CsRbLu$_2$Se$_4$ (cesium rubidium lutetium selenide) (space group C2/m, No. 12), (010) surface, 10.4 Å film; DFT-PBE; VBM depth below vacuum: 4.04 eV
SnGe (tin germanide) (space group R$\bar{3}$m, No. 166); DFT-PBE; unit-cell edge length a: 4.395 Å; c-axis lattice parameter: 21.79 Å
Ti$_2$SiGe (space group C2/m, No. 12); rSCAN; DOS within ~0.4 eV of E$_F$: 0.568 states/eV per atom
Co4Pd3 (space group C2/m); DFT-PBEsol (remark: doubtful: the average over energy may be far from the value at the Fermi level itself, and can even change the other way); DOS within ~0.4 eV of E$_F$: 1.010 states/eV per atom; spin polarization around the Fermi energy: -61.28 %
C11b Hf$_2$Cu(110) slab, 4.4 Å film; DFT (LDA); E$_{surf}$: 2.12 J/m2
monoclinic InGaO$_3$(100) slab, 12.9 Å film; DFT-PBE; VBM depth below vacuum: 6.67 eV
In$_2$Ga$_2$SSe$_3$ (space group Cm, No. 8), two-dimensional crystal, 2 layers; PBE+rVV10L; calculated energy band gap: 1.15 eV
InGa2N3 (space group P3m1), Sb substituting for In (site 2 of 2), 1 in 6; DFT-PBEsol (remark: doubtful); energy of substitution: 1.61 eV